Calculated properties

* trigonal LaCuTe$_{2}$ (space group P3m1, No. 156): r2SCAN+rVV10 low-frequency dielectric constant 16.1
* rhombohedral ZnGaSbTe (space group R3m, No. 160): r2SCAN+rVV10 low-frequency dielectric constant 13.1